{"compound": "LaNi2Ga(11-20)", "space_group": "R-3m, #166", "system": "film thickness 12.4 Å", "method": "r2SCAN", "E_vac − EF [eV]": 3.52}
{"compound": "Zr3N2", "space_group": "R3m", "system": "(11-20) surface, 6.4 Å film", "method": "HSE06", "E_vac − EF [eV]": 3.31}
{"compound": "Y3AlSe2(001)", "space_group": "Immm, #71", "system": "film thickness 12.7 Å", "method": "BLYP", "E_vac − EF [eV]": 2.64}
{"compound": "PtCuAl4(001)", "space_group": "C2/m, #12", "system": "film thickness 7.0 Å", "method": "r2SCAN", "E_vac − EF [eV]": 4.52}
{"compound": "La2ScGe2(100)", "space_group": "P4/mbm, #127", "system": "film thickness 14.9 Å", "method": "HSE06", "remark": "doubtful: the smearing may have much effect on the result", "E_vac − EF [eV]": 2.43}
{"compound": "Ti3Rh4Au(10-10)", "space_group": "R-3m, #166", "system": "film thickness 3.8 Å", "method": "r2SCAN", "E_vac − EF [eV]": 4.22}
{"compound": "Mn2FeAl3(110)", "space_group": "P4/mmm, #123", "system": "film thickness 4.0 Å", "method": "r2SCAN", "E_vac − EF [eV]": 4.59}
{"compound": "Mg4AgGa5(110)", "space_group": "P4/mmm, #123", "system": "film thickness 8.5 Å", "method": "r2SCAN", "E_vac − EF [eV]": 3.92}
{"compound": "Hf2TaNbO8(010)", "space_group": "Cmm2, #35", "system": "film thickness 10.2 Å", "method": "PBEsol", "remark": "doubtful: a label or description may not fit the structure that was computed", "E_vac − EF [eV]": 3.63}
{"compound": "Hf2TaSSe5", "system": "neutral selenium-site vacancy (V_Se) (site 1 of 5) in a sheet, 27 atoms per supercell", "method": "PBEsol", "E_vac − EF [eV]": 4.89}
{"compound": "Hf3Ge2(101)", "space_group": "P4/mbm, #127", "system": "film thickness 9.7 Å", "method": "optB88-vdW", "E_vac − EF [eV]": 3.87}
{"compound": "Nb4AlB(101)", "space_group": "P4/mcc, #124", "system": "film thickness 7.7 Å", "method": "vdW-DF2", "E_vac − EF [eV]": 4.15}